First-principles data

crystal; space group; system; functional; volume per atom [Å³ per atom]
Pt3Te2; R32, rhombohedral; biaxial ε∥ = -1.5%, (11-20) plane; r2SCAN meta-GGA; 21.0
InSnO3; P-31m; -; SevenNet-l3i5 (machine-learned potential); 17.8